Simulation summary

rhombohedral BBe$_2$F$_2$KO$_3$ in R32, P = 10 GPa by DFT-PBEsol -> ΔV/V$_0$ -24.85 %
Nb4P2O in P-6m2, at 8 GPa by DFT-PBEsol -> ΔV/V$_0$ -3.637 %
tetragonal O$_5$TiW in I4mm, P = 4 GPa by DFT (r2SCAN) -> ΔV/V$_0$ -2.828 %
trigonal S$_7$SeSn$_2$Zr$_2$ in P3m1, P = 2 GPa by r2SCAN+D3(BJ) -> ΔV/V$_0$ -5.273 %